First-principles data

r²SCAN predicts that a (321) slab of CaAg2Cd9 in I4_1/amd has a surface energy of 0.75 J m-2. r²SCAN gives a (011) slab of CaY2BeO5 in Pna2_1 (remark: may be polar) a surface energy of 1.42 J m-2.